Simulation summary

GeTe₂ [P-3m1, no. 164] | optB88-vdW | DOS within ~0.4 eV of EF 0.601 states/eV per atom
W₂Nb [Cmcm, no. 63] | hybrid DFT (HSE06) | atomic volume 16.4 A^3/atom
MgBeAsH [P3m1] | hybrid DFT (HSE06) | lowest ω_opt(Γ) (< 0 if imaginary) 119.0 cm^-1
Ga₃BP₄ [R3m, no. 160] | GFN1-xTB (tight binding) | atomic volume 20.0 A^3/atom